First-principles data

crystal & space group & case & method & remark & result \\
\hline
α′-Ag3In & Pm-3m & - & RPBE & not checked against measurements & G/A (ballistic) across (001) 0.756 ×10¹⁵ S/m²; G/A (ballistic) across (110) 0.810 ×10¹⁵ S/m²; G/A (ballistic) across (111) 0.804 ×10¹⁵ S/m²; average Sharvin conductance per unit area over all plane orientations 0.790 ×10¹⁵ S/m² \\
Ca$_{2}$AgSi$_{3}$ & Fmmm & relaxed using the r2SCAN functional, a the shortest axis and c the longest & HSE06 & - & G/A (ballistic) across (111) 0.115 ×10¹⁵ S/m² \\
Sr$_{2}$Rh$_{5}$B$_{4}$ & Fmmm & relaxed using the r2SCAN functional, a the shortest axis and c the longest & LAK & - & G/A (ballistic) across (111) 0.394 ×10¹⁵ S/m² \\
L12 ScPd3 & Pm-3m & - & r2SCAN+SOC & not checked against measurements & G/A (ballistic) across (001) 0.576 ×10¹⁵ S/m²; G/A (ballistic) across (110) 0.619 ×10¹⁵ S/m²; G/A (ballistic) across (111) 0.649 ×10¹⁵ S/m²; average Sharvin conductance per unit area over all plane orientations 0.618 ×10¹⁵ S/m² \\
Y$_{3}$Rh$_{3}$Ga$_{8}$ & Immm & relaxed using the r2SCAN functional, a the shortest axis and c the longest & r2SCAN+SOC & - & G/A (ballistic) across (111) 0.371 ×10¹⁵ S/m² \\
Hf$_{2}$PdSb$_{3}$ & P$\bar{4}$m2 & geometry optimized at the r²SCAN level & HSE06 & - & G/A (ballistic) across (001) 0.156 ×10¹⁵ S/m²; G/A (ballistic) across (100) 0.459 ×10¹⁵ S/m²; G/A (ballistic) across (110) 0.406 ×10¹⁵ S/m²; G/A (ballistic) across (101) 0.427 ×10¹⁵ S/m²; G/A (ballistic) across (111) 0.391 ×10¹⁵ S/m² \\
SrAu2Si2 & I4/mmm & r2SCAN structure & PBEsol & - & G/A (ballistic) across (001) 0.584 ×10¹⁵ S/m²; G/A (ballistic) across (100) 0.511 ×10¹⁵ S/m²; G/A (ballistic) across (110) 0.493 ×10¹⁵ S/m²; G/A (ballistic) across (101) 0.519 ×10¹⁵ S/m²; G/A (ballistic) across (111) 0.501 ×10¹⁵ S/m² \\
MnP-type NiSi & - & - & TASK & not checked against measurements & G/A (ballistic) across (001) 0.512 ×10¹⁵ S/m²; G/A (ballistic) across (100) 0.633 ×10¹⁵ S/m²; G/A (ballistic) across (010) 0.553 ×10¹⁵ S/m²; G/A (ballistic) across (110) 0.593 ×10¹⁵ S/m²; G/A (ballistic) across (101) 0.618 ×10¹⁵ S/m²; G/A (ballistic) across (011) 0.556 ×10¹⁵ S/m² \\